[HSE12s] LaScSe2(11-20) surface (No. 166), 15.9 Å thick (remark: doubtful: it includes the strain energy of another functional's geometry): surface energy = 0.87 J m⁻²
[DFT-r2SCAN] ZrAuZn4 (No. 191), Hf_Zr center, 1 in every 6 substituted: DOS within ~0.4 eV of EF = 0.368 states/eV per atom
[DFT-r2SCAN] PtCu3(100) surface (No. 139), 5.6 Å thick: DOS within ~0.2 eV of EF = 0.343 states/eV per atom
[HSE06@PBE] barium iodide (BaI2) (No. 157), Br_I center (4-fold site), 1 in every 18 substituted: computed largest spacing between adjacent energy levels near the Fermi level = 3.927 eV, computed E_gap (HOMO-LUMO) = 3.927 eV